First-principles data

Within HSE, Ru incorporated on the Hf sublattice (Ru_Hf) in m-hafnium oxide (N↑ − N↓ equivalent to 1 μB at q = -1 and 0 μB at q = -2) (remark: such energies were too low in their lab check) is found to have a vertical emission energy for radiative electron capture at charge state -1 of 0.69 eV and a vertical absorption energy for exciting an electron from the defect at charge -2 to the conduction band of 2.55 eV.